Simulation summary

Crystal  System  Theory  Remark  Infrared intensity gained (per cell, as that of one line of the same height) [km/mol]
α-cristobalite SiO2(101) with a single-silanol density of 4.9 nm⁻²  gain peak (mostly the O-H stretch of OH bonded to Hf) in the infrared difference spectrum (after less before, reacting groups only, field normal to the surface, 20 cm-1 line width) of the step Hf-O-H* + Ti(OMe)4 → Hf-O-Ti(OMe)3* + MeOH (earlier: HfCl4 binds at O-H and loses Cl as HCl, then H2O replaces the grafted group's Cl with OH, releasing HCl (three times)), A_cell = 1.6 nm²  r2SCAN+rVV10  not checked against measurements; the product may have lower forms  6.5